DFT results

Q: What does r²SCAN give for LiO₈ in Cm (+3% shear deformation between [010] and [100])?
A: The frequency of the lowest Γ-point optical mode (negative values denote imaginary frequencies) is 35.48 1/cm.

Task: estimate the HSE06 result for Rh2O3(II)-type gallium oxide (biaxial ε_∥ = +0.5%, (010) plane).
Answer: frequency of the lowest Γ-point optical mode (negative values denote imaginary frequencies) 137.1 1/cm

Task: estimate the PBEsol result for GaAlPAs in R3m.
Answer: frequency of the lowest Γ-point optical mode (negative values denote imaginary frequencies) 72.14 1/cm

Task: estimate the HSE06 result for CdLaPt₂Al₂ in P3̄m1.
Answer: frequency of the lowest Γ-point optical mode (negative values denote imaginary frequencies) 75.68 1/cm